BeZn2Se2Te (P3m1) / DFT (PBEsol) / volume 22 A^3/atom
CuNi₄Al₅ (P3m1), at 2 GPa / r2SCAN+rVV10 / computed electronic band gap 0.0 eV
Al₆AsSb₅ (Pmm2) / DFT (LDA) / volume 28 A^3/atom
Mg₂ScN (R3̄m) / DFT (r2SCAN) / C44 14.71 GPa / VRH Poisson's ratio 0.321 / vL (polycrystal) 6.189 km s⁻¹ / transverse sound velocity vt of the polycrystalline aggregate 3.180 km s⁻¹ / θD^el 407.8 K